Calculated properties

zinc-blende GaAs, point defect Cr_Ga, charge -1, spin 2, about Cs symmetry, nucleus: Cr with 4 As at 2.48 to 2.51 Å, part of the defect and with the most spin
functional: r2SCAN on HSE06 geometries
remark: not checked against measurements; rough, as it's sensitive to the k-mesh
quadrupole coupling eQVzz/h of ⁵³Cr: 18.2 MHz